DFT results

crystal, case, theory, remark, isotropic ²⁹Si hyperfine coupling a [MHz], axial ²⁹Si hyperfine coupling b (A∥ = a + 2b) [MHz]
Si, "Mn substitutional (Mn_Si), charge -1, spin 2, about Cs symmetry, nucleus: Si with 3 Si at 2.33 Å and 1 Mn at 2.43 Å, 2.43 Å from the atom with the most spin", PBEsol on HSE06 geometries, may be spin-contaminated; the isotropic part lacks core polarization, 17.7, -1.31